Simulation summary

Al-doped Ge (Fd-3m, 3.12 at.% substitutional Al, 1.4×10²¹ cm⁻³), neutral dopants in a periodic supercell, undoped r2SCAN lattice parameters, without SOC, CBM taken at L by TASK on r2SCAN geometries (remark: not checked against measurements) → Fermi level below the valence band edge (undoped host with as many holes in jellium) 0.540 eV
3C polytype of SiC (F-43m) with aluminum substituting for 6.25% of the silicon at a dopant density of 3.0×10²¹ cm⁻³, without spin-orbit coupling, periodic arrangement of neutral dopant atoms, undoped bulk r2SCAN cell dimensions by TASK on r2SCAN geometries (remark: not checked against measurements) → Fermi level below the valence band edge 0.224 eV, Fermi level below the conduction band edge 2.220 eV
SiGe (F-43m) with Ga on 6.25% of the Si sites (1.5×10²¹ cm⁻³), ordered alloy, periodic array of neutral dopants, at the undoped r2SCAN lattice, no spin-orbit coupling by LAK on r2SCAN geometries (remark: not checked against measurements) → Fermi level below the valence band edge (undoped host with as many holes in rigid bands) 0.442 eV, density of states at the Fermi level (undoped host with as many holes in rigid bands) 5.6e+21 per eV per cm³
Si₃Ge (P-4m2) with a substitutional Ga concentration of 2.5×10²⁰/cm³ (2.08% of Ge lattice sites), ordered alloy, periodically repeated neutral dopants, lattice constants fixed at the undoped r2SCAN values, no SOC by r2SCAN (remark: not checked against measurements) → Fermi level below the valence band edge (undoped host with as many holes in jellium) 0.147 eV
InP (F-43m) with Cd on 3.12% of the In sites (6.1×10²⁰ cm⁻³), periodic array of neutral dopants, at the undoped r2SCAN+rVV10 lattice, no spin-orbit coupling by r2SCAN (remark: not checked against measurements) → Fermi level below the valence band edge (undoped host with as many holes in rigid bands) 0.175 eV, density of states at the Fermi level (undoped host with as many holes in rigid bands) 5.3e+21 per eV per cm³
Ge (Fd-3m) with Al on 0.463% of the Ge sites (2.0×10²⁰ cm⁻³), periodic array of neutral dopants, at the undoped r2SCAN lattice, no spin-orbit coupling, conduction band edge taken at L by TASK on r2SCAN geometries (remark: not checked against measurements) → Fermi level below the valence band edge (undoped host with as many holes in rigid bands) 0.170 eV, density of states at the Fermi level (undoped host with as many holes in rigid bands) 1.9e+21 per eV per cm³
heavily doped SiGe (F-43m) with 3.12% substitution of Si by Tl ([Tl] = 7.3×10²⁰ cm⁻³), ordered alloy, periodically repeated neutral dopants, lattice constants fixed at the undoped r2SCAN values, no SOC by LAK on r2SCAN geometries (remark: not checked against measurements) → Fermi level below the valence band edge 0.248 eV, Fermi level below the conduction band edge 1.164 eV
heavily doped InAs (F-43m) with 3.7% substitution of In by Be ([Be] = 6.6×10²⁰ cm⁻³), regular array of uncharged dopant atoms, r2SCAN+rVV10-optimized cell of the undoped host, spin-orbit effects omitted by LAK on r2SCAN geometries (remark: not checked against measurements) → Fermi level below the valence band edge (undoped host with as many holes in jellium) 0.195 eV
heavily doped SiGe (F-43m) with 3.12% substitution of Ge by Al ([Al] = 7.3×10²⁰ cm⁻³), ordered alloy, periodically repeated neutral dopants, lattice constants fixed at the undoped r2SCAN values, no SOC by TASK on r2SCAN geometries (remark: not checked against measurements) → Fermi level below the valence band edge 0.315 eV, Fermi level below the conduction band edge 1.362 eV
diamond-structure Si (Fd-3m) in which In replaces 1.85% of the atoms (N_In = 9.2×10²⁰ cm⁻³), without spin-orbit coupling, periodic arrangement of neutral dopant atoms, undoped bulk r2SCAN cell dimensions by r2SCAN (remark: not checked against measurements) → Fermi level below the valence band edge (undoped host with as many holes in rigid bands) 0.286 eV, density of states at the Fermi level (undoped host with as many holes in rigid bands) 5.1e+21 per eV per cm³
3C polytype of SiC (F-43m) with gallium substituting for 3.7% of the silicon at a dopant density of 1.8×10²¹ cm⁻³, without spin-orbit coupling, periodic arrangement of neutral dopant atoms, undoped bulk r2SCAN cell dimensions by LAK on r2SCAN geometries (remark: not checked against measurements) → Fermi level below the valence band edge (undoped host with as many holes in rigid bands) 0.184 eV, density of states at the Fermi level (undoped host with as many holes in rigid bands) 1.4e+22 per eV per cm³
Ga-doped Ge (Fd-3m, 3.12 at.% substitutional Ga, 1.4×10²¹ cm⁻³), neutral dopants in a periodic supercell, undoped r2SCAN lattice parameters, without SOC, CBM taken at L by TASK on r2SCAN geometries (remark: not checked against measurements) → Fermi level below the valence band edge (undoped host with as many holes in rigid bands) 0.543 eV, density of states at the Fermi level (undoped host with as many holes in rigid bands) 4.4e+21 per eV per cm³
P-4m2 Si₃Ge doped with 1.5×10²¹ cm⁻³ In (12.5% of the Ge sites), ordered alloy, periodically repeated neutral dopants, lattice constants fixed at the undoped r2SCAN values, no SOC by LAK on r2SCAN geometries (remark: not checked against measurements) → Fermi level below the valence band edge (undoped host with as many holes in rigid bands) 0.422 eV, density of states at the Fermi level (undoped host with as many holes in rigid bands) 6e+21 per eV per cm³
Nb-substituted 2H-MoSe₂ (P63/mmc, 12.5% of the Mo sublattice, 2.0×10²¹ dopants/cm³), bulk layered structure, periodically repeated neutral impurities, r2SCAN+rVV10 lattice of the pure host, spin-orbit coupling not included by r2SCAN on r2SCAN+rVV10 geometries (remark: not checked against measurements; the sampled k-points may miss some valleys) → Fermi level below the valence band edge (undoped host with as many holes in jellium) 0.464 eV
heavily doped SiGe (F-43m) with 3.12% substitution of Ge by In ([In] = 7.3×10²⁰ cm⁻³), ordered alloy, periodically repeated neutral dopants, lattice constants fixed at the undoped r2SCAN values, no SOC by r2SCAN (remark: not checked against measurements) → Fermi level below the valence band edge 0.276 eV, Fermi level below the conduction band edge 0.946 eV
Si₃Ge (P-4m2) with a substitutional Al concentration of 2.5×10²⁰/cm³ (2.08% of Ge lattice sites), ordered alloy, periodically repeated neutral dopants, lattice constants fixed at the undoped r2SCAN values, no SOC by TASK on r2SCAN geometries (remark: not checked against measurements) → Fermi level below the valence band edge (undoped host with as many holes in jellium) 0.164 eV